Simulation summary

LaCl3(10-10) facet, top La atom (originally bonded to 8 Cl) carrying 1 CF3COO (the surface has 1 Cl fewer), surface area of 1.96 nm² per cell by r2SCAN+rVV10 -> Bader charge of the La atom 2.18 e, total net charge on the ligands (Bader) -0.76 e, outward shift of the La atom 0.01 Å, smallest bond length linking the lanthanum atom to the surface 2.89 Å, no. of La-surface bonds left 7